{"compound": "otherwise clean GaSb(110) surface", "system": "reaction Ga(CH3)2* → GaCH3* + CH3* (decomposition of an adsorbed fragment; the group's CH3 moves to a surface Ga atom that is three or more bonds from its site, and its Ga atom bonds to a surface Sb atom that is two bonds from its site) at two bonded surface atoms (Ga-CH3 and Sb-Ga(CH3)2), 1.58 nm² surface cell", "method": "transition-state theory on rev-vdW-DF2//r²SCAN+rVV10", "remark": "r2SCAN+rVV10 missed its lab check on barriers; a lower path may exist", "log10 k (s⁻¹) for barrier crossing from the initial state of the path, 400 °C": 5.9, "log10 k (s⁻¹) for barrier crossing from the initial state of the path, 550 °C": 7.1, "log10 k (s⁻¹) for barrier crossing from the initial state of the path, 700 °C": 7.9}
{"compound": "bare monoclinic HfO2(-111)", "system": "ligand transfer O* + TaF5 → O-TaF4* + F*, which hands F to a top Hf atom (originally bonded to 6 O), 1.31 nm² cell", "method": "transition-state theory on HSE06-D3(BJ)//r²SCAN+rVV10", "remark": "not checked against measurements; a higher saddle may lie on the way", "log10 of the rate constant (s⁻¹) from the adsorbed state at 150 °C": 3.4, "log10 of the rate constant (s⁻¹) from the adsorbed state at 250 °C": 5.0, "log10 of the rate constant (s⁻¹) from the adsorbed state at 350 °C": 6.1}